Simulation summary

Task: estimate the HSE06 result for CoIr2Si6 in P-3m1.
Answer: calculated band gap 0.00 eV

Q: What does PET-OMAD-S+D3(BJ) (machine-learned potential) give for zinc blende BeTe (+1.5% biaxial strain in (111), no Poisson relaxation)?
A: The elastic strain energy is 4.611 meV/atom and the average in-plane stress (tensile positive) is 2.244 GPa.

Q: What does SG4 give for Nb2Ru2CN2 in Imm2?
A: The atomic volume is 11.0 Å^3/atom.

Task: estimate the PET-OMat-S (machine-learned potential) result for tetragonal La2BiSb in P4/mmm.
Answer: formation energy -1.15 eV/atom